First-principles data

Crystal  Case  Theory  Remark  per-bond log10 TST rate (rate in s⁻¹) for 1 M etchant at T = 80 °C
cleavage of the Si–N bond of the silicon nitride cluster model Si(NH2)(OH)2-NHSiH3 by HF in aqueous solution  associative attack at 1 molar etchant, with 3 more water molecules included explicitly  ωB97M-V/C-PCM//B3LYP-D4  this method missed its lab check; the change with temperature is unreliable; probably overstates the barrier, as another protonated group would leave first; ωB97M-V's Si-N barriers are far below those from measured etch rates  3.6